First-principles data

With r2SCAN on r2SCAN+rVV10 geometries, we obtain for an F atom (in a molecule with no bond to the surface; bonded to C; one of 3 alike) of intact adsorbed CF3COOH on amorphous SiO2 with 4.1 OH per nm² (coverage 0.69 per nm²) (remark: one small patch, and a learned potential made the glass; the surface is metastable, as it has a lower form) a ground-state q<sub>Bader</sub>(F) of -0.66 e, a q<sub>Bader</sub>(F) with the core hole (hole charge included) of 0.08 e, a Bader electrons gained by the adsorbate upon core-hole creation (overestimates the charge transfer) of 0.05 and a CLS_max − CLS_min for F 1s over like atoms (initial state) of 0.05 eV. Calculations on F on O's site next to interstitial F in InGaZnO4 (space group P2/m) (with its cations ordered, in its lowest form at each charge) with DFT-HSE06 (remark: its two charges lie on unlike sites or axes; not checked against measurements) yield an E(+/0) - E<sub>VBM</sub> of 0.51 eV, a shift per unit pressure of the (+1/0) defect level measured from the valence band edge, E<sub>T</sub> − E<sub>V</sub> of -15 meV/GPa and a pressure coefficient of the (+1/0) transition level relative to the conduction band, as depth below the CBM of 38 meV/GPa. Calculations on the step AlBr(ad) + H(ad) → HBr(ad) + Al(ad) on the Mo (110) facet with rev-vdW-DF2 (remark: this method puts whole depositions too far uphill) yield a ΔE<sub>rxn</sub> (species adsorbed separately) of 2.01 eV. With DFT-PBEsol, we obtain for a Sc atom occupying a Hf lattice site (ScHf) in baddeleyite-type hafnium dioxide (q = -1) an on-site force constant of Sc along the softest direction of 14.4 eV/Å², an intermediate principal value of the onsite force-constant tensor Φ<sub>ii</sub> of the scandium atom of 15.6 eV/Å² and an on-site IFC of Sc (stiffest axis) of 15.9 eV/Å². With r2SCAN+rVV10, we obtain for the reaction GeH4(g) → GeH3* + H* (dissociative adsorption) at the two atoms of one dimer (bare Si and bare Si) on clean Si(001)-2×1, strained by −1.5% in its plane (2.29 nm² cell) a TS distance between the Ge and Si atoms that become bonded of 2.95 Å, a TS distance between the H and Si atoms that become bonded of 1.59 Å, a R(Ge-H) in the transition-state geometry, bond broken of 1.84 Å and a ν<sub>i</sub>(TS), lower bound of 215 cm^-1. Calculations on the reaction Ru(dmbd)(CO)* → Ru(dmbd)* + CO* on Ru(0001) (dmbd: 2,3-dimethylbutadiene) with harmonic transition-state theory on rev-vdW-DF2 (remark: this method missed its lab check on barriers) yield a log10 k<sub>fwd</sub> (s⁻¹) at 200 °C of 9.4, a log10 k<sub>fwd</sub> (s⁻¹) at 300 °C of 10.1, a log10 k<sub>fwd</sub> (s⁻¹) at 400 °C of 10.6 and a 300 °C reverse rate constant per site at unit coverages, log10(k/s⁻¹) of 9.1.